Relaxed structures from a DFT study of an O vacancy near the interface of amorphous SiO2 on monolayer MoS2

They can include metastable forms and reference structures, such as a clean host or a free molecule. Learned potentials proposed many of the starting structures, and made any amorphous part.

A periodic cell (H8Mo16O85S32Si41, charge +1, net moment 1 μB), relaxed in r2SCAN+rVV10:
182
Lattice="12.6898 0 0 0 10.9897 0 0 0 22.2049" pbc="T T T"
S 0.837 0.011 1.538
S 4.006 0.013 1.531
S 7.179 0.011 1.528
S 10.358 0.005 1.528
S 2.424 2.765 1.53
S 5.599 2.758 1.528
S 8.774 2.754 1.526
S 11.945 2.759 1.526
S 0.843 5.513 1.534
S 4.01 5.503 1.534
S 7.186 5.5 1.53
S 10.363 5.505 1.534
S 11.934 8.248 1.547
S 5.598 8.253 1.532
S 8.775 8.26 1.534
S 2.432 8.253 1.567
Mo 0.842 1.845 3.087
Mo 4.013 1.847 3.082
Mo 7.186 1.843 3.084
Mo 10.358 1.84 3.083
Mo 2.427 4.591 3.094
Mo 5.597 4.587 3.086
Mo 8.777 4.583 3.084
Mo 11.946 4.593 3.083
Mo 0.834 7.335 3.102
Mo 4.019 7.329 3.094
Mo 7.192 7.336 3.081
Mo 10.352 7.334 3.095
Mo 2.425 10.096 3.1
Mo 5.595 10.09 3.088
Mo 8.765 10.083 3.084
Mo 11.941 10.084 3.094
S 4.012 0.027 4.644
S 7.181 0.014 4.645
S 10.343 0.004 4.63
S 2.428 2.757 4.646
S 5.6 2.757 4.643
S 8.775 2.753 4.644
S 11.946 2.768 4.625
S 7.189 5.502 4.638
S 10.354 5.498 4.642
S 5.61 8.247 4.632
S 8.763 8.251 4.646
S 0.835 0.019 4.655
S 0.835 5.502 4.655
S 4.017 5.499 4.651
S 2.429 8.256 4.653
S 11.935 8.252 4.658
H 4.825 8.707 6.89
O 11.151 1.355 7.12
H 11.822 6.707 7.237
O 4.589 9.496 7.388
H 10.788 0.543 7.489
O 10.986 3.959 7.665
H 10.244 8.346 7.685
O 9.706 9.155 7.733
O 11.035 6.642 7.789
O 0.643 2.727 7.918
Si 11.701 2.558 8.038
O 7.191 9.84 7.983
Si 5.655 10.076 8.45
Si 10.838 5.255 8.633
O 5.285 0.644 8.662
Si 8.422 9.073 8.711
O 3.113 2.144 8.86
O 8.025 7.551 9.086
Si 1.559 2.327 9.206
O 9.342 5.293 9.237
O 5.537 3.108 9.445
Si 4.577 1.819 9.491
O 6.622 5.402 9.48
O 11.395 2.237 9.62
O 0.934 0.911 9.774
O 11.994 5.125 9.759
Si 8.043 6.108 9.777
O 5.557 9.324 9.88
O 8.733 9.813 10.116
O 4.057 5.09 10.248
Si 5.551 4.49 10.272
Si 12.143 1.061 10.447
O 1.319 3.455 10.368
O 1.653 6.052 10.432
O 11.206 10.732 10.407
O 3.719 7.619 10.649
Si 0.587 4.863 10.695
Si 3.15 6.173 11.012
Si 4.532 8.926 11.041
Si 9.703 10.683 11.026
O 9.133 1.222 11.118
O 4.426 1.511 11.078
O 3.448 10.106 11.288
O 8.12 6.08 11.401
O 5.885 4.355 11.868
O 12.421 1.464 12.001
O 10.564 5.972 11.996
Si 3.743 0.482 12.108
O 9.143 3.658 12.177
Si 8.609 2.136 12.344
O 0.192 4.981 12.286
Si 9.144 5.282 12.348
O 6.985 2.113 12.371
O 5.418 8.708 12.392
O 0.735 10.073 12.505
O 9.726 10.079 12.543
O 2.367 1.141 12.638
O 3.146 5.956 12.633
O 12.534 7.599 12.748
Si 0.843 0.668 12.86
Si 11.894 6.121 12.895
Si 6.074 3.268 13.039
O 4.749 0.068 13.321
Si 0.71 8.76 13.438
Si 5.758 9.805 13.537
O 7.281 10.318 13.489
O 9.051 1.331 13.709
O 4.67 2.761 13.683
O 2.231 8.226 13.668
Si 8.826 10.701 13.748
O 8.865 5.589 13.908
Si 2.791 6.736 13.999
O 6.909 3.83 14.332
O 0.481 0.874 14.423
O 11.415 5.991 14.449
O 1.602 6.012 14.87
O 4.134 6.834 14.916
O 0.095 9.261 14.881
O 5.54 9.108 14.975
Si 9.908 6.023 15.052
Si 4.069 2.825 15.188
O 2.855 3.858 15.201
O 9.299 10.093 15.162
Si 0.305 10.72 15.541
O 9.331 7.457 15.552
O 3.514 1.394 15.694
Si 4.804 7.967 15.846
Si 6.782 3.609 15.928
Si 1.822 4.826 15.951
O 5.212 3.346 16.226
Si 9.182 8.902 16.225
O 9.931 4.986 16.296
O 11.712 0.204 16.41
O 7.621 2.294 16.441
O 0.528 3.93 16.425
O 1.585 10.734 16.515
O 3.652 8.695 16.733
O 7.373 4.854 16.798
O 5.908 7.387 16.909
Si 2.673 0.86 16.959
O 7.849 9.118 17.127
O 10.506 8.99 17.182
O 2.44 5.437 17.328
Si 8.854 4.889 17.497
Si 11.15 0.897 17.713
O 9.573 1.031 17.723
O 1.909 2.071 17.713
Si 0.643 3.078 17.817
Si 8.333 2.093 17.887
O 3.662 0.107 17.985
Si 6.643 8.391 17.966
O 11.986 2.195 18.142
Si 3.857 9.494 18.129
O 9.006 3.505 18.331
O 9.149 6.148 18.449
O 5.437 9.334 18.547
Si 11.073 9.059 18.656
H 6.645 0.936 18.847
O 12.651 8.922 18.763
Si 1.981 5.376 18.895
O 7.331 1.583 19.034
O 0.925 4.125 19.014
O 2.713 8.944 19.135
O 1.24 6.747 19.294
O 7.37 7.788 19.281
Si 8.834 7.19 19.644
Si 1.284 8.328 19.589
O 10.064 8.319 19.652
H 3.735 4.413 19.937
O 3.239 5.233 19.89
O 8.885 6.533 21.094
O 0.938 8.745 21.091
H 8.109 6.161 21.53
H 1.571 8.58 21.807

A periodic cell (H8Mo16O85S32Si41), relaxed in r2SCAN+rVV10:
182
Lattice="12.6898 0 0 0 10.9897 0 0 0 22.2049" pbc="T T T"
S 0.86 0.065 1.485
S 4.031 0.067 1.476
S 7.205 0.066 1.477
S 10.382 0.059 1.479
S 2.446 2.82 1.476
S 5.626 2.814 1.475
S 8.8 2.809 1.479
S 11.969 2.814 1.477
S 0.866 5.567 1.483
S 4.036 5.559 1.482
S 7.214 5.555 1.48
S 10.388 5.559 1.486
S 2.458 8.305 1.515
S 5.624 8.307 1.481
S 8.8 8.316 1.486
S 11.958 8.302 1.494
Mo 0.866 1.899 3.036
Mo 4.037 1.902 3.027
Mo 7.211 1.897 3.034
Mo 10.383 1.894 3.036
Mo 2.451 4.646 3.041
Mo 5.623 4.642 3.035
Mo 8.801 4.638 3.038
Mo 11.97 4.647 3.036
Mo 4.044 7.384 3.044
Mo 7.218 7.39 3.031
Mo 10.377 7.39 3.045
Mo 5.619 10.145 3.035
Mo 8.789 10.137 3.037
Mo 11.966 10.137 3.043
Mo 2.45 10.15 3.045
Mo 0.859 7.39 3.05
S 0.86 0.072 4.602
S 4.035 0.085 4.587
S 7.203 0.069 4.595
S 10.368 0.056 4.581
S 2.453 2.812 4.593
S 5.623 2.812 4.591
S 8.799 2.807 4.596
S 11.972 2.82 4.578
S 0.861 5.557 4.604
S 4.041 5.554 4.599
S 7.213 5.557 4.59
S 10.38 5.554 4.595
S 2.454 8.311 4.601
S 5.635 8.303 4.58
S 8.788 8.306 4.597
S 11.961 8.307 4.607
H 4.801 8.832 6.776
O 11.248 1.342 7.087
H 11.873 6.7 7.299
O 4.595 9.622 7.287
H 10.785 0.576 7.442
O 11.008 3.944 7.661
H 10.244 8.335 7.682
O 9.697 9.139 7.715
O 11.06 6.625 7.81
O 0.684 2.737 7.932
Si 11.743 2.55 8.032
O 7.186 9.82 7.965
Si 5.649 10.073 8.422
Si 10.851 5.231 8.643
O 5.33 0.633 8.743
Si 8.416 9.056 8.699
O 3.137 2.112 8.905
O 8.036 7.528 9.07
Si 1.578 2.3 9.227
O 9.347 5.273 9.226
Si 4.605 1.817 9.549
O 5.545 3.118 9.481
O 6.628 5.395 9.512
O 11.407 2.207 9.601
O 0.934 0.875 9.745
O 12.004 5.08 9.768
Si 8.056 6.095 9.783
O 5.487 9.198 9.77
O 8.716 9.8 10.101
Si 5.562 4.492 10.327
O 4.074 5.105 10.295
Si 12.146 1.021 10.43
O 1.322 3.413 10.399
O 1.656 6.008 10.447
O 11.185 10.71 10.378
Si 0.588 4.824 10.721
O 3.657 7.619 10.752
Si 4.532 8.916 11.023
Si 9.686 10.673 11.015
O 9.107 1.208 11.094
O 4.466 1.537 11.138
Si 3.133 6.15 11.077
O 3.497 10.139 11.252
O 8.15 6.079 11.402
O 5.891 4.357 11.921
O 12.433 1.41 11.978
O 10.588 5.975 11.981
Si 3.765 0.484 12.134
O 9.169 3.646 12.12
Si 8.622 2.134 12.336
O 0.189 4.956 12.304
Si 9.178 5.265 12.337
O 5.493 8.746 12.322
O 7 2.131 12.411
O 0.802 10.038 12.51
O 9.72 10.07 12.525
O 2.376 1.138 12.622
O 3.105 5.894 12.687
O 12.567 7.591 12.744
Si 0.861 0.638 12.861
Si 11.908 6.123 12.9
Si 6.092 3.276 13.107
O 4.743 0.036 13.351
Si 0.729 8.745 13.476
Si 5.792 9.794 13.526
O 7.295 10.357 13.493
O 9.096 1.334 13.685
O 2.226 8.161 13.744
O 4.697 2.755 13.762
Si 8.852 10.706 13.754
O 8.903 5.525 13.896
Si 2.769 6.662 14.074
O 0.488 0.871 14.404
O 6.932 3.849 14.383
O 11.423 6.012 14.444
O 1.59 5.923 14.938
O 4.141 6.765 14.946
O 5.581 9.02 14.917
O 0.086 9.281 14.881
Si 9.912 6.038 15.044
O 9.33 10.096 15.15
Si 4.117 2.806 15.284
O 2.883 3.817 15.32
O 9.276 7.468 15.449
Si 0.26 10.751 15.558
O 3.587 1.362 15.779
Si 4.836 7.922 15.835
Si 6.843 3.632 15.991
Si 1.79 4.742 16.045
Si 9.232 8.888 16.209
O 5.274 3.345 16.295
O 9.964 5.033 16.303
O 11.679 0.257 16.386
O 7.72 2.343 16.477
O 0.515 3.812 16.5
O 1.568 10.76 16.508
O 3.689 8.691 16.684
O 7.423 4.895 16.844
O 5.941 7.366 16.905
Si 2.68 0.83 17.01
O 10.551 8.873 17.127
O 7.868 9.119 17.079
O 2.361 5.406 17.416
Si 8.916 4.953 17.532
O 9.62 1.051 17.798
O 1.977 2.062 17.784
Si 11.181 0.638 17.888
Si 8.447 2.144 17.929
Si 0.613 2.949 17.908
Si 6.686 8.391 17.946
O 3.623 0.03 18.043
Si 3.864 9.422 18.123
O 12.066 1.971 18.284
O 9.092 3.577 18.367
O 9.23 6.231 18.451
O 5.45 9.295 18.532
Si 11.144 9.32 18.577
O 12.686 8.803 18.675
H 6.814 0.967 18.939
Si 1.924 5.285 18.99
O 7.38 1.732 19.072
O 0.858 4.044 19.082
O 2.744 8.778 19.093
O 7.44 7.835 19.263
O 1.242 6.651 19.486
Si 8.969 7.355 19.595
Si 1.26 8.267 19.553
O 10.102 8.538 19.592
H 3.749 4.264 19.793
O 3.215 5.048 19.936
O 0.956 8.833 21.032
O 9.033 6.721 21.074
H 8.332 6.122 21.348
H 1.623 8.689 21.716

A periodic cell (H8Mo16O85S32Si41, charge +1, net moment 1 μB), relaxed in r2SCAN+rVV10:
182
Lattice="12.6898 0 0 0 10.9897 0 0 0 22.2049" pbc="T T T"
S 0.977 0.045 1.528
S 4.141 0.048 1.526
S 7.309 0.046 1.523
S 10.491 0.037 1.515
S 2.559 2.801 1.523
S 5.732 2.795 1.524
S 8.904 2.787 1.52
S 12.08 2.792 1.516
S 0.979 5.546 1.523
S 4.147 5.542 1.53
S 7.315 5.532 1.526
S 10.491 5.538 1.52
S 5.729 8.289 1.524
S 8.905 8.291 1.522
S 12.071 8.28 1.531
S 2.571 8.288 1.557
Mo 0.974 1.879 3.075
Mo 4.145 1.883 3.074
Mo 7.318 1.877 3.076
Mo 10.492 1.871 3.07
Mo 2.559 4.627 3.082
Mo 5.73 4.622 3.082
Mo 8.907 4.617 3.074
Mo 12.077 4.627 3.068
Mo 0.968 7.371 3.085
Mo 4.155 7.369 3.09
Mo 7.322 7.371 3.067
Mo 10.484 7.368 3.075
Mo 2.561 10.13 3.091
Mo 5.727 10.123 3.081
Mo 8.897 10.114 3.07
Mo 12.077 10.115 3.074
S 7.317 0.046 4.63
S 10.481 0.033 4.605
S 0.966 0.053 4.636
S 4.147 0.062 4.631
S 2.559 2.794 4.633
S 5.733 2.791 4.633
S 8.911 2.786 4.628
S 12.077 2.8 4.607
S 0.968 5.537 4.635
S 4.148 5.536 4.641
S 7.323 5.539 4.627
S 10.489 5.535 4.623
S 2.56 8.29 4.639
S 5.747 8.287 4.628
S 8.897 8.282 4.622
S 12.068 8.286 4.635
O 11.135 1.411 7.079
H 4.405 8.572 7.24
O 4.483 9.527 7.315
H 10.722 0.634 7.471
O 10.947 3.999 7.659
H 10.136 8.301 7.679
O 9.577 9.097 7.661
H 11.976 6.928 7.79
O 0.61 2.765 7.921
O 11.048 6.684 7.876
O 7.086 9.811 7.931
Si 11.668 2.601 8.04
Si 5.556 10.064 8.415
O 5.227 0.639 8.629
Si 10.79 5.268 8.671
Si 8.316 9.052 8.679
O 3.061 2.127 8.873
O 7.927 7.535 9.079
Si 1.506 2.317 9.218
O 9.269 5.298 9.199
Si 4.529 1.801 9.503
O 5.484 3.094 9.461
O 6.554 5.381 9.507
O 11.336 2.237 9.599
O 0.854 0.89 9.717
O 11.946 5.095 9.782
Si 7.972 6.096 9.788
O 5.434 9.247 9.795
O 8.646 9.824 10.053
Si 5.494 4.464 10.318
O 3.996 5.059 10.284
O 11.109 10.729 10.344
Si 12.073 1.037 10.42
O 1.256 3.42 10.396
O 1.599 6.014 10.443
Si 0.533 4.832 10.736
O 3.651 7.581 10.685
Si 4.471 8.898 11.033
Si 9.61 10.683 10.99
O 9.033 1.216 11.079
O 4.401 1.466 11.077
Si 3.087 6.136 11.063
O 3.4 10.085 11.269
O 8.084 6.071 11.401
O 5.826 4.338 11.908
O 12.366 1.414 11.967
O 10.523 5.959 11.988
Si 3.689 0.453 12.111
O 9.094 3.641 12.123
Si 8.551 2.126 12.334
O 0.135 4.962 12.314
Si 9.109 5.258 12.347
O 5.421 8.721 12.333
O 6.929 2.118 12.414
O 0.717 10.038 12.498
O 9.645 10.062 12.491
O 2.309 1.131 12.587
O 3.062 5.912 12.674
O 12.487 7.591 12.749
Si 0.793 0.637 12.849
Si 11.84 6.12 12.913
Si 6.024 3.268 13.105
O 4.68 0.03 13.325
Si 0.655 8.749 13.471
Si 5.725 9.788 13.524
O 7.231 10.34 13.484
O 9.035 1.316 13.673
O 4.625 2.748 13.749
O 2.158 8.169 13.723
Si 8.79 10.689 13.737
O 8.834 5.523 13.904
Si 2.707 6.675 14.061
O 0.435 0.875 14.394
O 6.859 3.851 14.378
O 11.356 5.998 14.455
O 1.523 5.929 14.912
O 4.071 6.778 14.945
O 5.504 9.037 14.925
O 0.023 9.287 14.878
Si 9.845 6.026 15.055
O 9.281 10.073 15.126
Si 4.04 2.806 15.269
O 2.806 3.816 15.294
O 9.216 7.455 15.47
Si 0.195 10.759 15.551
O 3.513 1.362 15.768
Si 4.765 7.932 15.838
Si 6.763 3.639 15.986
Si 1.718 4.748 16.019
Si 9.178 8.885 16.208
O 5.193 3.353 16.284
O 9.89 5.02 16.316
O 11.609 0.268 16.372
O 7.636 2.348 16.476
O 0.442 3.824 16.482
O 1.494 10.767 16.514
O 3.616 8.695 16.693
O 7.344 4.9 16.843
O 5.874 7.38 16.906
Si 2.608 0.84 17.004
O 10.495 8.877 17.134
O 7.813 9.128 17.076
O 2.295 5.414 17.389
Si 8.834 4.95 17.537
O 9.549 1.065 17.785
O 1.907 2.076 17.773
Si 11.11 0.657 17.871
Si 8.363 2.142 17.924
Si 0.543 2.964 17.89
Si 6.624 8.408 17.939
O 3.554 0.045 18.042
Si 3.801 9.439 18.122
O 11.995 1.988 18.273
O 8.993 3.577 18.383
O 9.153 6.222 18.468
O 5.39 9.316 18.528
Si 11.072 9.344 18.583
O 12.613 8.835 18.741
H 6.701 0.972 18.882
Si 1.859 5.297 18.959
O 7.3 1.7 19.064
O 0.787 4.063 19.064
O 2.687 8.799 19.108
O 7.374 7.851 19.263
O 1.177 6.661 19.469
H 3.765 4.359 19.641
Si 8.902 7.37 19.588
Si 1.209 8.274 19.564
O 10.024 8.561 19.6
O 3.157 5.056 19.901
O 8.966 6.736 21.08
O 0.967 8.792 21.084
H 8.405 5.97 21.232
H 1.734 8.732 21.663

A periodic cell (H8Mo16O85S32Si41, charge +2), relaxed in r2SCAN+rVV10:
182
Lattice="12.6898 0 0 0 10.9897 0 0 0 22.2049" pbc="T T T"
S 0.775 0.073 1.545
S 3.94 0.078 1.547
S 7.106 0.076 1.533
S 10.292 0.069 1.527
S 2.36 2.826 1.544
S 5.528 2.818 1.541
S 8.703 2.817 1.531
S 11.88 2.821 1.531
S 0.778 5.572 1.545
S 3.937 5.566 1.544
S 10.296 5.565 1.535
S 5.528 8.317 1.541
S 8.706 8.311 1.523
S 11.878 8.315 1.543
S 7.111 5.561 1.55
S 2.368 8.331 1.584
Mo 0.774 1.907 3.094
Mo 3.946 1.907 3.1
Mo 7.119 1.905 3.093
Mo 10.289 1.902 3.085
Mo 5.525 4.646 3.097
Mo 8.71 4.645 3.09
Mo 2.357 4.652 3.107
Mo 11.877 4.656 3.088
Mo 0.769 7.399 3.107
Mo 3.952 7.393 3.104
Mo 7.124 7.399 3.087
Mo 10.288 7.397 3.09
Mo 8.698 10.142 3.077
Mo 11.874 10.147 3.096
Mo 2.36 10.163 3.115
Mo 5.528 10.151 3.098
S 7.121 0.072 4.649
S 10.27 0.063 4.628
S 11.875 2.83 4.629
S 7.122 5.565 4.646
S 10.287 5.565 4.644
S 5.546 8.308 4.64
S 8.702 8.315 4.643
S 0.762 0.083 4.663
S 3.95 0.084 4.665
S 2.357 2.818 4.659
S 5.535 2.819 4.657
S 8.71 2.815 4.651
S 0.763 5.566 4.663
S 3.947 5.563 4.662
S 2.361 8.318 4.664
S 11.867 8.315 4.656
H 4.92 8.577 7.022
O 11.19 1.343 7.109
H 11.867 6.678 7.215
H 10.829 0.527 7.471
O 4.69 9.394 7.473
O 11.039 3.948 7.68
O 11.101 6.629 7.798
H 10.341 8.333 7.782
O 0.684 2.702 7.92
O 9.815 9.149 7.852
Si 11.742 2.537 8.036
O 7.294 9.82 8.043
Si 5.753 10.049 8.492
O 5.34 0.614 8.618
Si 10.908 5.245 8.645
O 3.156 2.109 8.832
Si 8.517 9.077 8.809
Si 1.611 2.312 9.199
O 8.123 7.561 9.216
O 5.58 3.088 9.349
O 9.424 5.285 9.275
Si 4.63 1.792 9.437
O 6.712 5.385 9.444
O 11.43 2.203 9.617
O 0.988 0.906 9.797
O 12.064 5.119 9.773
Si 8.121 6.08 9.819
O 5.683 9.383 9.972
Si 5.61 4.465 10.177
O 4.13 5.098 10.151
O 8.797 9.856 10.206
O 1.398 3.455 10.356
O 1.727 6.059 10.424
Si 12.197 1.06 10.466
O 11.292 10.707 10.5
O 3.822 7.632 10.571
Si 0.668 4.861 10.69
Si 3.248 6.187 10.933
O 4.498 1.494 11.034
Si 4.608 8.925 11.062
Si 9.797 10.671 11.132
O 9.3 1.231 11.276
O 3.505 10.091 11.299
O 8.151 5.981 11.447
O 5.923 4.276 11.769
O 12.495 1.51 12.011
O 10.611 5.929 12.043
Si 3.823 0.479 12.085
O 0.273 4.977 12.287
O 7.091 2.066 12.411
O 9.23 3.642 12.424
Si 9.188 5.279 12.444
Si 8.71 2.109 12.492
O 5.432 8.668 12.454
O 0.758 10.094 12.478
O 2.447 1.13 12.645
O 3.299 5.991 12.56
O 9.796 10.043 12.649
O 12.565 7.585 12.731
Si 0.914 0.685 12.837
Si 11.959 6.093 12.907
Si 6.119 3.23 12.959
O 4.838 0.071 13.295
Si 0.761 8.755 13.367
O 4.729 2.676 13.589
O 2.302 8.265 13.555
Si 5.785 9.78 13.583
O 7.337 10.222 13.593
O 9.089 1.263 13.867
Si 2.885 6.788 13.891
Si 8.873 10.623 13.854
O 8.908 5.747 13.977
O 6.89 3.891 14.251
O 0.539 0.865 14.416
O 11.494 5.953 14.479
O 1.666 6.06 14.716
O 0.162 9.219 14.84
O 2.78 3.769 14.87
O 4.158 6.873 14.898
Si 4.042 2.807 15.041
O 5.486 9.161 15.048
Si 10.005 6.017 15.119
O 9.355 10.011 15.283
Si 0.4 10.667 15.486
O 3.54 1.399 15.666
Si 1.891 4.806 15.697
Si 6.673 3.671 15.831
O 9.587 7.429 15.822
Si 4.772 7.983 15.886
O 5.091 3.483 16.091
O 0.551 4.001 16.187
O 9.935 4.876 16.286
O 11.783 0.126 16.389
O 7.399 2.292 16.371
Si 9.21 8.875 16.401
O 1.648 10.678 16.483
O 7.331 4.869 16.706
O 3.605 8.659 16.804
Si 2.688 0.86 16.916
O 5.863 7.374 16.945
Si 11.064 1.281 17.125
O 2.624 5.259 17.082
O 7.823 9.037 17.212
O 9.546 1.087 17.374
Si 8.787 4.803 17.43
O 10.415 9.132 17.548
O 1.8 2.054 17.574
Si 0.657 3.19 17.587
Si 8.205 2.006 17.736
O 11.868 2.453 17.773
O 3.659 0.133 17.98
Si 6.58 8.347 18.038
Si 3.809 9.511 18.171
O 8.85 3.403 18.251
O 9.069 6.028 18.422
Si 2.011 5.442 18.574
O 1.182 6.843 18.588
O 5.373 9.29 18.622
O 7.465 1.114 18.834
O 0.925 4.222 18.789
Si 10.994 8.576 18.891
H 6.528 1.185 19.029
O 12.501 8.898 19.175
O 2.597 9.063 19.178
O 7.283 7.679 19.341
Si 1.309 8.151 19.523
O 3.222 5.429 19.627
Si 8.633 6.879 19.718
O 9.982 7.898 19.876
H 3.059 5.4 20.575
O 8.544 5.959 20.996
O 1.24 7.698 21.043
H 7.911 6.013 21.729
H 1.719 8.101 21.789

A periodic cell (H8Mo16O85S32Si41, charge +2), relaxed in HSE06+D3(BJ):
182
Lattice="12.6898 0 0 0 10.9897 0 0 0 22.2049" pbc="T T T"
S 0.758 0.018 1.572
S 3.926 0.019 1.568
S 7.097 0.018 1.56
S 10.279 0.011 1.558
S 2.345 2.768 1.565
S 5.518 2.761 1.563
S 8.692 2.76 1.558
S 11.866 2.764 1.557
S 0.763 5.518 1.566
S 3.927 5.506 1.565
S 7.103 5.507 1.571
S 10.282 5.511 1.563
S 2.353 8.262 1.606
S 5.518 8.26 1.566
S 8.695 8.257 1.558
S 11.855 8.255 1.578
Mo 7.107 1.848 3.098
Mo 10.277 1.846 3.094
Mo 0.761 1.851 3.1
Mo 3.933 1.851 3.1
Mo 2.344 4.596 3.107
Mo 5.515 4.59 3.099
Mo 8.697 4.588 3.096
Mo 11.864 4.6 3.092
Mo 0.754 7.341 3.113
Mo 3.939 7.333 3.106
Mo 7.112 7.342 3.095
Mo 10.273 7.34 3.104
Mo 2.346 10.103 3.116
Mo 5.515 10.096 3.102
Mo 8.685 10.087 3.09
Mo 11.861 10.09 3.106
S 0.753 0.026 4.648
S 3.933 0.031 4.643
S 7.105 0.018 4.635
S 10.261 0.01 4.62
S 2.346 2.763 4.641
S 5.521 2.762 4.639
S 8.696 2.759 4.637
S 11.864 2.776 4.613
S 0.752 5.507 4.645
S 3.935 5.503 4.642
S 7.109 5.506 4.631
S 10.274 5.504 4.632
S 2.349 8.259 4.645
S 5.53 8.251 4.622
S 8.686 8.259 4.635
S 11.855 8.258 4.646
H 4.942 8.728 6.837
O 11.102 1.378 7.106
H 11.863 6.706 7.204
O 4.66 9.459 7.392
H 10.816 0.535 7.462
O 11.015 3.968 7.668
H 10.276 8.317 7.742
O 11.087 6.647 7.766
O 9.752 9.131 7.802
O 0.645 2.693 7.887
Si 11.704 2.552 8.02
O 7.245 9.839 8.012
Si 5.703 10.077 8.446
O 5.31 0.641 8.631
Si 10.884 5.272 8.619
O 3.122 2.125 8.821
Si 8.464 9.087 8.768
Si 1.573 2.321 9.168
O 9.398 5.327 9.239
O 8.063 7.58 9.197
Si 4.59 1.815 9.442
O 5.537 3.11 9.373
O 6.692 5.383 9.451
O 11.414 2.227 9.604
O 12.036 5.152 9.748
O 0.956 0.917 9.769
Si 8.093 6.102 9.799
O 5.599 9.364 9.895
Si 5.588 4.484 10.2
O 4.117 5.129 10.184
O 8.765 9.877 10.15
O 1.35 3.467 10.315
Si 12.173 1.077 10.445
O 1.706 6.06 10.405
O 11.247 10.742 10.464
O 3.768 7.645 10.631
Si 0.636 4.875 10.659
O 4.443 1.518 11.035
Si 3.207 6.193 10.959
Si 4.578 8.945 11.041
Si 9.749 10.7 11.08
O 9.222 1.248 11.228
O 3.486 10.11 11.299
O 8.144 6.009 11.424
O 5.904 4.306 11.792
O 12.477 1.502 11.991
O 10.593 5.946 12.022
Si 3.792 0.495 12.086
O 0.246 4.987 12.256
O 7.056 2.106 12.44
O 9.204 3.659 12.371
Si 9.174 5.291 12.413
O 5.46 8.727 12.397
Si 8.675 2.132 12.458
O 0.741 10.089 12.482
O 3.213 5.972 12.582
O 9.761 10.064 12.59
O 2.415 1.127 12.654
O 12.547 7.592 12.733
Si 0.884 0.681 12.83
Si 11.939 6.1 12.882
Si 6.097 3.275 12.993
O 4.819 0.1 13.286
Si 0.742 8.756 13.373
Si 5.789 9.82 13.542
O 4.702 2.757 13.643
O 2.272 8.254 13.572
O 7.329 10.284 13.567
O 9.099 1.289 13.816
Si 8.87 10.656 13.805
Si 2.855 6.782 13.918
O 8.902 5.733 13.951
O 6.885 3.925 14.277
O 0.492 0.866 14.401
O 11.484 5.948 14.45
O 1.672 6.093 14.819
O 0.148 9.229 14.843
O 4.174 6.875 14.859
O 5.515 9.158 14.987
Si 4.073 2.859 15.123
O 2.853 3.877 15.087
Si 9.998 6.019 15.085
O 9.368 10.028 15.219
Si 0.406 10.675 15.478
O 3.557 1.437 15.685
O 9.573 7.439 15.761
Si 4.808 7.987 15.829
Si 6.726 3.674 15.855
Si 1.91 4.901 15.867
O 5.166 3.45 16.17
O 0.596 4.043 16.328
O 9.955 4.901 16.27
Si 9.213 8.89 16.328
O 11.834 0.139 16.436
O 7.492 2.306 16.356
O 1.688 10.684 16.425
O 7.375 4.87 16.736
O 3.651 8.673 16.738
Si 2.712 0.85 16.912
O 5.897 7.375 16.883
O 7.831 9.058 17.137
Si 11.115 1.28 17.182
O 2.545 5.45 17.264
O 9.597 1.084 17.409
Si 8.838 4.805 17.434
O 10.411 9.122 17.474
O 1.822 2.015 17.606
Si 8.261 2.015 17.737
Si 0.706 3.168 17.683
O 11.912 2.442 17.846
O 3.679 0.105 17.962
Si 6.617 8.345 17.973
Si 3.851 9.486 18.122
O 8.919 3.405 18.248
O 9.139 6.009 18.441
O 5.412 9.272 18.572
O 7.481 1.158 18.83
Si 2.147 5.318 18.835
Si 11.039 8.505 18.76
O 1.012 4.131 18.928
O 12.584 8.663 18.871
H 6.537 1.219 18.974
O 2.666 8.979 19.11
O 7.342 7.683 19.265
O 1.432 6.663 19.363
O 3.486 4.98 19.652
Si 8.685 6.907 19.697
Si 1.346 8.234 19.652
O 10.047 7.911 19.813
H 3.476 4.92 20.609
O 8.584 6.064 21.022
O 0.975 8.661 21.131
H 7.903 6.088 21.705
H 1.586 8.56 21.879
